DFT results

Within PBE+U, Ag2ZnMnF7 (Imma) is found to have a magnetic moment of 0.36 Bohr magnetons per atom.
MnSnSe3 (R3) (+2% uniaxial strain along [0001]) was studied in GGA-PBEsol, where its magnetic moment equals 0.70 Bohr magnetons per atom.